First-principles data

Compound  Symmetry  Case  Method  Remark  Result
dissociation of adsorbed SiF2CH3 into adsorbed CH3 and SiF2 on the Si-terminated Mo5Si3(110) surface  -  -  r2SCAN+rVV10//rev-vdW-DF2  not checked against measurements  reaction energy (each species adsorbed separately) 0.02 eV
carbon  Fd-3m, No. 227  Li interstitial (Li_i), charge state +1, free-carrier scattering neglected, defect concentration 1 × 10²⁰ cm⁻³  PBEsol (partly with r2SCAN force constants) + T-matrix and Boltzmann transport  the same calculation in r2SCAN missed its lab check on dopants that give free carriers; from a small supercell, whose images affect the defect strongly  lattice thermal conductivity at 300 K (free paths limited by boundaries to 20 nm) 70.3 W/(m K); lattice thermal conductivity at 300 K (free paths limited by boundaries to 100 nm) 229 W/(m K); lattice thermal conductivity at 300 K (free paths limited by boundaries to 1000 nm) 649 W/(m K)
the reaction CH3NCH* → CH3N* + CH* on Si/Ti-terminated C54-TiSi2(131) (axes a < b < c)  -  -  harmonic transition-state theory on r2SCAN+rVV10//rev-vdW-DF2  the same calculation in rev-vdW-DF2 missed its lab check on barriers; the surface itself rearranges  log10 of the forward rate constant in s⁻¹ (200 °C) 1.8; log10 of the forward rate constant in s⁻¹ (300 °C) 3.9; log10 of the forward rate constant in s⁻¹ (400 °C) 5.4; log10 of the backward rate constant in s⁻¹ (300 °C, per site at unit coverages) -6.6
gas-phase reaction Ru(chd)(CO)2 + HOSiH2OSiH2OH → RuH(OSiH2OSiH2OH)(chd)(CO)2  -  second reactant: a molecular model of a pair of neighbouring silanols; surface modeled: silica; chd: 1,3-cyclohexadiene  transition-state theory with Eckart tunneling on ωB97M-V//ωB97X-D3(BJ)  not checked against measurements; a proton relay through the neighboring OH wasn't searched, and can be far lower  log10 of the rate constant in cm³ molecule⁻¹ s⁻¹ (100 °C, high-pressure limit) -25.2; log10 of the rate constant in cm³ molecule⁻¹ s⁻¹ (200 °C, high-pressure limit) -23.5; log10 of the rate constant in cm³ molecule⁻¹ s⁻¹ (300 °C, high-pressure limit) -22.3; log10 of the rate constant in cm³ molecule⁻¹ s⁻¹ (400 °C, high-pressure limit) -21.4
IGZO  P2/m, No. 10  W at the In position neighboring a vacant Ga site (W_In–Va_Ga), chemically ordered cations, lowest-energy relaxed structure in each charge state  HSE06 hybrid DFT  the supercell may bias an open shell's anisotropy; not checked against measurements  lowest principal value of the elastic dipole (positive if it expands the crystal) (charge +1, Fermi level at the valence band top) -0.5 eV; middle principal value of the elastic dipole (positive if it expands the crystal) (charge +1, Fermi level at the valence band top) 3.5 eV; highest principal value of the elastic dipole (positive if it expands the crystal) (charge +1, Fermi level at the valence band top) 7.3 eV
the aqueous cleavage of the Mo-O bond of MoO2(OH)-OMoO2OH (a cluster model of MoO3) by water (helped by NH3)  -  3 further explicit waters, etchant at 1 mol/L, hydrolysis  ωB97M-V/SMD//B3LYP-D4  this method missed its lab check; the metal has fewer neighbors than in many solids, so may react far more easily than its film; the metal may hold too few waters; ωB97M-V's barriers on metals are below measured ones; forms with a further bridge, which can be much lower, were left out  Gibbs energy barrier at 25 °C (largest rise from the reactants or any minimum reached first) 32.1 kJ/mol; log10 of the Eyring rate per bond in s⁻¹ (25 °C, 1 mol/L of etchant) 7.2
amorphous 3:1:2 indium-gallium-zinc oxide  -  O atom (bonded to 1 In and 2 Ga at 1.82 to 2.17 Å), defect-free quenched configuration #5  r2SCAN with semicore states  such values missed their lab check; a learned potential made the glass  quadrupole coupling C_Q of ¹⁷O 5.22 MHz
an O vacancy near the interface of Al2O3 on Ge(001)  -  3.4 Å into the amorphous Al2O3 from interface 2, the lower (001) face of Ge against Al2O3, at a site bonded to 3 Al, Fermi level at the VBM of Ge, against O2 molecules  r2SCAN meta-GGA  one site in one model; a nearby site is lower; a lower state of another sort isn't counted; includes a wider rearrangement of the stack; not checked against measurements  formation energy (charge 0) 6.64 eV
Ru(0001), with a full layer of H in fcc hollows  -  surface Ru atom (bonded to 3 H and 9 Ru, and to Co of the adsorbate; level with the adsorbate-free surface's top heavy atom) beside reacted Co(CO)3(NO) (turned into C3HCoNO4 (with H from the slab, on H and Ru)), coverage 0.99 per nm²  r2SCAN ΔSCF on r2SCAN+rVV10 geometries  its lab check passed, but had no case like this; other products may be lower  core-level Ru 3d5/2 binding energy (from the Fermi level, calibrated to one measured line) 279.72 eV; core-level Ru 3d5/2 binding-energy shift (relative to the substrate's own line) -0.28 eV; initial-state part of the Ru 3d5/2 shift (relative to the substrate's own line) -0.25 eV; final-state (screening) part of the Ru 3d5/2 shift (relative to the substrate's own line) -0.03 eV
amorphous 2:2:1 indium-gallium-zinc oxide  -  metal atom (of those within 4 Å) whose 1s level changes most at interstitial H (charge +1)  LAK ΔSCF on r2SCAN geometries  not checked against measurements; a learned potential made the glass; without the cell's charged background, about 0.2 eV higher per unit of positive charge; some sites include a lasting rearrangement of the glass  core-level In 3d binding-energy shift (relative to its element's mean in the defect-free film, lowest of 11 sites where that is In) -0.21 eV; core-level In 3d binding-energy shift (relative to its element's mean in the defect-free film, highest of 11 sites where that is In) 0.72 eV; core-level In 3d binding-energy shift (relative to its element's mean in the defect-free film, mean over the 7 sites where it's bonded to 5 O) 0.37 eV; core-level In 3d binding-energy shift (relative to its element's mean in the defect-free film, mean over the 4 sites where it's bonded to 6 O) 0.02 eV; core-level Zn 2p binding-energy shift (relative to its element's mean in the defect-free film, mean over 10 sites where that is Zn) 0.11 eV; core-level Zn 2p binding-energy shift (relative to its element's mean in the defect-free film, lowest of 10 sites where that is Zn) -0.33 eV
(2×2)-O_fcc/Ir(111) at θ_O = 0.25  -  Cl atom (bonded to B, and to Ir of the surface; one of 2 alike) of intact adsorbed BCl3, surface concentration Γ = 0.98 nm⁻²  PBEsol ΔSCF on r2SCAN+rVV10 geometries  its lab check passed, but had no case like this; partly dissociated, with a bond stretched by over 18%; a bond of the surface opens  core-level Cl 2p3/2 binding energy (from the Fermi level, calibrated to one measured line) 198.20 eV
an isolated pair of neutral Ag and La atoms  -  lowest electronic state found, spin-unrestricted  scalar-relativistic MP2  unlike r2SCAN's  net number of unpaired spins (0.6 Å apart) 4; net number of unpaired spins (2.2 Å apart) 0.00; net number of unpaired spins (2.4 Å apart) 0.00